Simulation summary

[r2SCAN on r2SCAN+rVV10 geometries] clean AlN(10-10), C atom (in C3H7O; bonded to H, O and 2 C) of reacted iPrOH (split into C3H7O (on Al) and H (on N)), coverage 1.08 per nm² (remark: other products may be lower): Bader effective charge of carbon in the ground state = 0.63 e, net Bader charge of the core-ionized carbon atom, core-hole charge included = -0.49 e, change in adsorbate Bader electron population from the ground state to the core-hole state (overestimates electron transfer) = 0.13
[B3LYP-D4/C-PCM with no outer waters] aqueous [Ge(H2SiO4)(OH)4]²⁻, trigonal bipyramidal, singlet, ligand bound by 1 O, protonated at O ×2; ligand, in any protonation state: silicate: d(Ge–O_ligand) = 1.902 Å, length of the shortest Ge–OH bond = 1.822 Å, Ge–OH bond length (max) = 1.887 Å
[transition-state theory on optB88-vdW//r2SCAN+rVV10] Si(100)-(2×1) with two H per dimer, one on each dimer atom, reaction Si-H* + RuO4 → Si-(RuO4·H)*, 1.18 nm² cell, gas at 10 Pa (remark: r2SCAN+rVV10 missed its lab check on sticking probabilities; a lower path may exist; a lower, reacted state exists; an electron probably moves on adsorption; with estimated vibrations): log10 of the rate constant from the adsorbed state in s⁻¹ at 250 °C = 10.0
[r2SCAN+rVV10 with HSE06 band edges + a hydrogenic model with r2SCAN's band mass] rhombohedral indium(II) selenide, interstitial aluminum atom (remark: a lower state may be missing; the guest may have taken a host atom's site): (+/0) defect level above the top of the valence band = 1.14 eV, (+/0) defect level below the bottom of the conduction band = 0.02 eV
[HSE06 ΔSCF on r2SCAN+rVV10 geometries] unpassivated germanium (100) in the p(2×2) tilted-dimer structure, N atom (in C9H24HfN3; bonded to 2 C and Hf, and to Ge of the surface; one of 2 alike) of the adsorbed product of the step Hf(NEtMe)4 → Hf(NEtMe)3* + NEtMe*, coverage 0.78 per nm² (remark: its lab check passed, but had no case like this; the product may have lower forms): BE(N 1s) relative to E_vac of the surface prior to adsorption (single-line experimental calibration) = 403.68 eV
[r2SCAN] bixbyite indium sesquioxide (space group #206), complex formed by substitutional carbon on the oxygen site and substitutional nitrogen on the oxygen site, charge +3, C1 symmetry, local vibrational mode: the 3rd highest of 7 (remark: its lab check passed, but had no case like this): harmonic ¹⁴N → ¹⁵N isotope shift for the defect N atom = -8.0 1/cm, harmonic isotope shift ν(¹³C) − ν(¹²C) for substitution of the defect C atom = -4.5 1/cm
[ωB97M-V//ωB97X-D3(BJ)] gaseous N2F4, name: tetrafluorohydrazine: ionization energy without geometry relaxation = 12.71 eV, ionization energy (adiabatic) = 11.36 eV
[LAK on r2SCAN geometries] amorphous InGaZnO4, Zn atom (bonded to 4 O; 3.93 Å from the defect) at an O vacancy holding one H (charge +1; as H on metal; the missing O was bonded to 1 Ga and 3 Zn; nearest metals Zn at 1.8 Å, Zn at 1.9 Å, Zn at 2.6 Å, Ga at 3.0 Å and In at 3.4 Å) (remark: such values missed their lab check; a learned potential made the glass): ⁶⁷Zn C_Q = -12.9 MHz